WNb2Al9 [Fmmm] / WC / enthalpy of formation -0.3 eV per atom
La4InAgS8 [F-43m] / hybrid DFT (HSE06) / enthalpy of formation -1.8 eV per atom
Ti2Mo2S5Te3 [P3m1] / rVV10 / enthalpy of formation -0.8 eV per atom
MgAs2O6 [P-31m] / DFT-LDA / enthalpy of formation -2.0 eV per atom
CdIn2GeSb3As [Cm] / PET-OMat-S+D3(BJ) (machine-learned potential) / enthalpy of formation 0.0 eV per atom
HfZrCS [P6_3mc] / LDA+SOC (remark: doubtful: it includes the strain energy of another functional's geometry) / enthalpy of formation -1.5 eV per atom
OsRu3Se8 [R-3] / PET-OMAD-S (machine-learned potential) / enthalpy of formation -0.4 eV per atom
Sc3ZrSn2 [P-4m2] / vdW-DF3-opt1 (remark: doubtful: it includes the strain energy of another functional's geometry) / enthalpy of formation -0.6 eV per atom
CdRhNiPb [F-43m] / SevenNet-0 (machine-learned potential) / enthalpy of formation 0.0 eV per atom
Sr3Ca3Ga4As8 [C2] / hybrid DFT (HSE06) / enthalpy of formation -1.0 eV per atom
Pb3SrTa2O9 [P63/m] / SevenNet-0 (machine-learned potential) / enthalpy of formation -2.2 eV per atom
HfTi3Zn2 [P4mm] / DFT (PBEsol) / enthalpy of formation -0.2 eV per atom
ordered Ga0.8Al0.2N [I-4m2] / optB88-vdW / enthalpy of formation -0.8 eV per atom
TiRuCuSn [I-4m2] / DFT (PBEsol) / enthalpy of formation -0.3 eV per atom
SrAlPt2Sn [I-4m2] / hybrid DFT (HSE06) (remark: doubtful: it includes the strain energy of another functional's geometry) / enthalpy of formation -0.9 eV per atom
EuB2 [I4/mmm] / DFT (r2SCAN) (remark: not the ground state) / enthalpy of formation 0.7 eV per atom
IrPtGeSi [Pmn21] / hybrid DFT (HSE06) / enthalpy of formation -0.7 eV per atom
ordered Sn0.8Ge0.2S [I4] / SOGGA11 (remark: doubtful: it includes the strain energy of another functional's geometry) / enthalpy of formation -0.2 eV per atom
CaLiScIn [F-43m] / PET-OMAD-S (machine-learned potential) / enthalpy of formation -0.2 eV per atom
PtSiO3 [C2/m] / MACE-MPA-0 (machine-learned potential) (remark: doubtful: it includes the strain energy of another functional's geometry) / enthalpy of formation -1.7 eV per atom
Ta2MoAlN2 [P4/nmm] / DFT-LDA / enthalpy of formation -0.9 eV per atom
Pb5SnSe6 [P-3m1] / DFT (r2SCAN) / enthalpy of formation -0.6 eV per atom
TaIrAl [I4mm] / DFT (PBEsol) / enthalpy of formation -0.6 eV per atom
Ca2CdO3 [P-3m1] / DFT (PBEsol) / enthalpy of formation -2.4 eV per atom